Calculated properties

Crystal & Symmetry & Theory & Total magnetic moment per atom [μ_B/atom] \\
\hline
BiVTe4 & P-6m2 & DFT (LDA) & 0.10 \\
Sr2MnVO6 & P4/mmm & DFT (LDA) & 0.27 \\
MgMn$_{2}$Se$_{4}$ (magnesium manganese selenide) & Fd-3m & LDA (VWN) & 0.64 \\
Fe$_{2}$OSe & R-3m & DFT-PBEsol & 1.59 \\